Computed values

We ran GGA-PBEsol on a CuInP2S6-type CuSbP2Se6 monolayer (relaxed from a polar start, dipole pointing up) (remark: the same calculation in r2SCAN+rVV10 missed its lab check; another form is lower than the polar one) and found that its height of the mobile cation above the mid-plane of the layer is 1.212 Å.
We ran r²SCAN+rVV10 on a CuInP2S6-type CuScP2Se6 monolayer (relaxed from a polar start, dipole pointing up) (remark: this method missed its lab check; another form is lower than the polar one) and found that its height of the mobile cation above the mid-plane of the layer is 1.141 Å.
When a CuInP2S6-type AgAlP2Se6 monolayer (relaxed from a polar start, dipole pointing up) is calculated with GGA-PBEsol (remark: the same calculation in r2SCAN+rVV10 missed its lab check; it has no polar well), the height of the mobile cation above the mid-plane of the layer is 0.000 Å.